First-principles data

Compound; Method; Shortest Co-Al distance (adsorbate Co, surface Al) [Å]; Shortest bond between an Co atom of the adsorbate and an Co atom of the surface [Å]; Shortest C-Co distance (adsorbate C, surface Co) [Å]; Shortest C-Al distance (adsorbate C, surface Al) [Å]; Shortest O-Co distance (adsorbate O, surface Co) [Å]; Maximum Co-C bond length within the adsorbate [Å]
CoCp(CO) adsorbed on Al/Co-terminated CoAl(110); rev-vdW-DF2; 2.38; 2.56; 1.89; 2.26; 2.07; 2.12